Simulation summary

Formula & Symmetry & Theory & Result \\
\hline
Pt$_{2}$SnSb & Pmma & r2SCAN meta-GGA & bulk modulus K 141 GPa \\
Na$_{2}$AuAsI$_{6}$ & R3 & r2SCAN+rVV10 & Au 5d orbital occupancy per atom 9.8; barycentre of the filled part of the Au 5d band referenced to the valence band edge E$_{v}$ -2.36 eV; As 4s orbital occupancy per atom 2.0; barycentre of the filled part of the As 4s band referenced to the valence band edge E$_{v}$ -10.32 eV; As 4p orbital occupancy per atom 2.7; I 5p orbital occupancy per atom 5.3 \\
MgIrPdZn & Pmmm & r2SCAN meta-GGA & CIELAB lightness L* 81; CIELAB a* 0.00; CIELAB b* (+ yellow, − blue) 1; C*$_{ab}$ 1 \\
Ba$_{6}$BiAs$_{2}$Br$_{3}$ & C2/m & r2SCAN+rVV10 & As 4s orbital occupancy per atom 1.8; barycentre of the filled part of the As 4s band referenced to the valence band edge E$_{v}$ -8.83 eV; As 4p orbital occupancy per atom 5.0; barycentre of the filled part of the As 4p band referenced to the valence band edge E$_{v}$ -0.90 eV; Br 4p orbital occupancy per atom 5.8; barycentre of the filled part of the Br 4p band referenced to the valence band edge E$_{v}$ -4.67 eV \\
NH$_{4}$BePO$_{4}$ (ammonium beryllium phosphate) & Pna2$_{1}$ & r2SCAN meta-GGA & stiffness matrix element C$_{44}$ 56.0 GPa; stiffness matrix element C$_{55}$ 28.8 GPa; stiffness matrix element C$_{66}$ 56.8 GPa \\
Ca$_{3}$Ni$_{6}$Sn$_{5}$ & Immm & r2SCAN meta-GGA & unscreened free-carrier plasma energy ħω_p 3.63 eV; minimum Drude plasma frequency over polarization directions 2.91 eV; energy of the lowest plasmon mode 13.65 eV; −ε$_{1}$/ε$_{2}$ at 633 nm 0.22; solar absorptance at zero transmittance 41 %; luminous transmittance T$_{lum}$ for a 10 nm thin film 35 % \\
Cu$_{6}$Au$_{2}$Ga & C2/m & r2SCAN meta-GGA & Drude plasma energy ħΩ_p 6.33 eV; Fermi-surface rms average of v$_{F}$ 8.83 ×10⁵ m/s; ρ$_{0λ}$ product 11.4 ×10⁻¹⁶ Ω m²; ħω_p,min 5.67 eV; Drude plasma energy (maximum over directions) 7.10 eV; figure of merit ρλ along the optimal transport axis 9.15 ×10⁻¹⁶ Ω m² \\
SnBi$_{2}$As$_{3}$ & I4/mmm & r2SCAN+rVV10 & electronic density of states at the Fermi level N(E$_{F}$) 0.39 per eV per atom \\
Li5V(PO4)2F2 & P21/c & HSE06 hybrid DFT & calculated E$_{g}$^dir 3.61 eV \\
Sc$_{2}$PdCu$_{2}$ & P4/mbm & r2SCAN meta-GGA & unscreened free-carrier plasma energy ħω_p 4.15 eV; minimum Drude plasma frequency over polarization directions 3.88 eV; energy of the lowest plasmon mode 12.53 eV; −ε$_{1}$/ε$_{2}$ at 633 nm 0.68; solar absorptance at zero transmittance 39 %; luminous transmittance T$_{lum}$ for a 10 nm thin film 43 % \\
NiP$_{3}$O$_{9}$ & P2$_{1}$2$_{1}$2$_{1}$ & r2SCAN+U & mean Ni Bader volume 7.5 Å³; mean P Bader volume 2.9 Å³; mean O Bader volume 14.4 Å³ \\
Pb$_{3}$GeBr$_{6}$Cl$_{2}$ & C2/m & r2SCAN+rVV10 & magnitude of the Cl quadrupole coupling constant 14.3 MHz; highest ν$_{NQR}$(Cl) 7.80 MHz \\